Computed values

r2SCAN meta-GGA run on Si-I, In–B defect pair (InSi–BSi), charge 0, C3v symmetry, local vibrational mode: the only one, 2-fold degenerate (remark: the structure may be metastable in r2SCAN; the ground state's spin is unsure; a nearby empty level may soften the modes too much) finished: Δω_harm (¹¹B→¹⁰B at defect B) = 25.8 cm⁻¹